{"compound": "am-InGaZnO4", "system": "O atom (bonded to 1 In, 1 Ga and 1 Zn; 2.96 Å from the defect) at an O vacancy holding one H (charge -1; as H on metal; the missing O was bonded to 1 In, 1 Ga and 1 Zn; nearest metals Zn at 2.0 Å, In at 2.1 Å, Ga at 2.2 Å, Ga at 2.6 Å and Ga at 2.9 Å)", "method": "DFT-r2SCAN", "remark": "such values missed their lab check; a learned potential made the glass; it may ionize in a larger cell; metals trap two of the electrons, and in HSE06 such forms are almost never as stable as charge +1", "¹⁷O quadrupole coupling constant (C_Q) [MHz]": 5.52, "quadrupolar asymmetry": 0.50}